Computed values

r2SCAN predicts that Sc3WN5 in P-1, No. 2 has a magnetic moment of 0.00 μB per atom.
r2SCAN+U+rVV10 predicts that Fe8O9(OH)6 in C2/m, No. 12 has a magnetic moment of 0.00 μB per atom.
r2SCAN+U gives PbNi2SnO6 in R3, No. 146 a magnetic moment of 0.00 μB per atom.
r2SCAN gives Lu6Mo2CrFe9 in P-3m1, No. 164 a magnetic moment of 0.18 μB per atom.
r2SCAN predicts that La12Ni6Ru in Im-3, No. 204 has a magnetic moment of 0.00 μB per atom.
r2SCAN predicts that TaNbOs8 in C2, No. 5 has a magnetic moment of 0.00 μB per atom.
r2SCAN predicts that Be4SiN4 in Pmma, No. 51 has a magnetic moment of 0.00 μB per atom.
r2SCAN+U+rVV10 predicts that Zn2MnO4 in Imma has a magnetic moment of 0.00 μB per atom.
PBEsol gives Ti3VRu4Os4Ge4 in P-43m, No. 215 a magnetic moment of 0.06 μB per atom.
r2SCAN predicts that Mn5Al2Si3 in P4/m, No. 83 has a magnetic moment of 0.00 μB per atom.
r2SCAN predicts that TiNbMn4 in P63mc, No. 186 has a magnetic moment of 0.00 μB per atom.
r2SCAN+rVV10 gives La4Sb3 in I-43d a magnetic moment of 0.00 μB per atom.